Within r2SCAN+rVV10, Sr$_{3}$Si$_{2}$As$_{4}$ (C2/c, no. 15) is found to have an electric field gradient (EFG) V$_{zz}$ at silicon nuclei of -2.79 ×10²¹ V/m² and an EFG asymmetry parameter η at the Si site of 0.61.
Within r2SCAN+U+rVV10, Fe2CrCl8 (Cm) is found to have an electric field gradient (EFG) V$_{zz}$ at chromium nuclei of 0.59 ×10²¹ V/m², an EFG asymmetry parameter η at the Cr site of 0.30, a Cr quadrupolar coupling constant C$_{Q}$ (absolute value) of 2.15 MHz and a maximum chromium nuclear quadrupole resonance (NQR) frequency of 1.09 MHz.